DFT results

| Compound | Symmetry | Functional | Remark | Bulk over shear modulus | Longitudinal sound speed [km/s] | Transverse sound speed [km/s] | Mean sound speed [km/s] | Debye temperature [K] | Minimum lattice thermal conductivity [W/(m K)] | expt. |
|---|---|---|---|---|---|---|---|---|---|---|
| Sc₄GeC₂S | P6̄m2 | DFT (r2SCAN) | metallic, and in good metals electrons carry most of the heat | 1.39 | 7.66 | 4.64 | 5.13 | 605 | 1.5 | - |
| Pt₈B₂P | C2/m | DFT (r2SCAN) | metallic, and in good metals electrons carry most of the heat | 3.79 | 3.93 | 1.74 | 1.96 | 241 | 0.70 | - |
| Zr₂N₂Se | P6₃/mmc | DFT (r2SCAN) | - | 2.10 | 6.45 | 3.48 | 3.89 | 466 | 1.2 | - |
| double perovskite Ba₂LuIrO₆ | - | DFT (r2SCAN) | - | 1.86 | 5.62 | 3.15 | 3.50 | 430 | 1.1 | - |
| VMnRuGa | F-43m | DFT (r2SCAN) | metallic, and in good metals electrons carry most of the heat | 2.16 | 5.57 | 2.98 | 3.33 | 418 | 1.1 | - |
| BaCuSbSe₃ | P2₁/m | r2SCAN+rVV10 | - | 1.81 | 3.74 | 2.11 | 2.35 | 234 | 0.49 | - |
| Hf₃IrCu₂ | P3̄m1 | DFT (r2SCAN) | metallic, and in good metals electrons carry most of the heat | 2.89 | 4.09 | 1.99 | 2.23 | 259 | 0.68 | - |
| SrTiSi2O7 | Cmcm | DFT (r2SCAN) | - | 2.08 | 6.84 | 3.70 | 4.13 | 530 | 1.5 | - |
| Sc6Ir5Zn | Immm | DFT (r2SCAN) | metallic, and in good metals electrons carry most of the heat | 2.35 | 4.84 | 2.53 | 2.83 | 329 | 0.84 | - |
| LiTaO3 | P213 | DFT (r2SCAN) | - | 2.09 | 5.37 | 2.90 | 3.24 | 438 | 1.3 | LiTaO3 (R3c): longitudinal speed of sound 6.16 km/s, Debye temperature 452 K (diffraction, tantalum-rich crystal, X-ray Debye-Waller factor); LiTaO3 (trigonal, R3c): transverse speed of sound 3.514 km/s (298 K, Hill average of measured adiabatic single-crystal elastic constants) |
| ordered Sr₀.₂₅Ca₀.₇₅VO₃ | Pm | r2SCAN+U | - | 1.88 | 8.24 | 4.59 | 5.12 | 685 | 2.0 | - |
| UWB₄ | Pbam | DFT (r2SCAN) | metallic, and in good metals electrons carry most of the heat | 1.17 | 6.51 | 4.11 | 4.53 | 614 | 1.7 | - |
| CoNi₆Rh₂ | C2/m | DFT (r2SCAN) | metallic, and in good metals electrons carry most of the heat | 2.23 | 5.99 | 3.17 | 3.55 | 469 | 1.4 | - |
| MgPd₂PtO₆ | Cmmm | DFT (r2SCAN) | - | 2.71 | 6.07 | 3.02 | 3.38 | 452 | 1.4 | - |
| rock-salt mercury selenide | - | DFT (r2SCAN) | metallic, and in good metals electrons carry most of the heat | 4.03 | 3.02 | 1.30 | 1.47 | 153 | 0.38 | HgSe (zincblende, F-43m): Debye temperature 151 K (from elastic constants, low-temperature limit) |
| CaSc₂Mg₃ | P4/mmm | DFT (r2SCAN) | metallic, and in good metals electrons carry most of the heat | 1.61 | 5.83 | 3.40 | 3.77 | 380 | 0.81 | - |
| NiPt6Al2 | Fmmm | DFT (r2SCAN) | metallic, and in good metals electrons carry most of the heat | 2.85 | 4.53 | 2.21 | 2.49 | 305 | 0.85 | - |
| MnOF₂ | P2₁/c | r2SCAN+U | - | 1.83 | 4.25 | 2.39 | 2.66 | 336 | 0.90 | - |
| MgZnPdF₆ | P3̄1c | DFT (r2SCAN) | - | 2.64 | 5.57 | 2.80 | 3.14 | 408 | 1.2 | - |
| Rb₂CoI₄ | P2₁/m | r2SCAN+U+rVV10 | - | 2.50 | 2.07 | 1.05 | 1.18 | 101 | 0.19 | - |
| Tm₂RuB₆ | Pbam | DFT (r2SCAN) | metallic, and in good metals electrons carry most of the heat | 1.08 | 7.35 | 4.73 | 5.20 | 711 | 2.0 | - |
| Mg₃Rh₄Sn | P4/mmm | DFT (r2SCAN) | metallic, and in good metals electrons carry most of the heat | 1.78 | 5.55 | 3.14 | 3.50 | 421 | 1.1 | - |
| Sr6BiSb2As | P21/c | r2SCAN+rVV10 | - | 2.52 | 3.18 | 1.62 | 1.82 | 159 | 0.31 | - |
| Na₂NpGeO₆ | P4₂/m | DFT (r2SCAN) | - | 4.70 | 3.98 | 1.62 | 1.84 | 228 | 0.70 | - |
| Al₄CON₂ | I4̄2m | DFT (r2SCAN) | - | 1.70 | 10.3 | 5.92 | 6.57 | 885 | 2.5 | - |
| La₂ScPt₄Al₃ | P4̄m2 | DFT (r2SCAN) | metallic, and in good metals electrons carry most of the heat | 5.21 | 3.85 | 1.50 | 1.70 | 186 | 0.51 | - |
| La₄Pd₃Pt | Pmm2 | DFT (r2SCAN) | metallic, and in good metals electrons carry most of the heat | 3.89 | 3.40 | 1.49 | 1.68 | 170 | 0.41 | - |
| Tm2MgSe4 | Fd-3m | r2SCAN+rVV10 | - | 2.77 | 3.88 | 1.92 | 2.15 | 214 | 0.48 | - |
| Co₂MnAl | P4/mmm | DFT (r2SCAN) | metallic, and in good metals electrons carry most of the heat | 1.62 | 7.00 | 4.07 | 4.52 | 599 | 1.7 | - |
| Mg₂Ir₂Sn | Immm | DFT (r2SCAN) | metallic, and in good metals electrons carry most of the heat | 2.36 | 4.30 | 2.24 | 2.50 | 284 | 0.71 | - |
| BaNiSc2S4 | Cmcm | DFT (r2SCAN) | - | 1.83 | 5.77 | 3.25 | 3.61 | 396 | 0.92 | - |
| Y₂RuRh₃Si₄ | P4̄m2 | DFT (r2SCAN) | metallic, and in good metals electrons carry most of the heat | 1.68 | 6.44 | 3.71 | 4.12 | 483 | 1.2 | - |